According to B2GP-PLYP-D3(BJ)//ωB97X-D3(BJ), the gas-phase ion-pair formation e⁻ + TiCl3(hfac) → TiCl3⁺ + hfac⁻ + e⁻ (hfac: hexafluoroacetylacetonato) (remark: not checked against measurements) has a thermochemical onset at 0 K of 8.72 eV.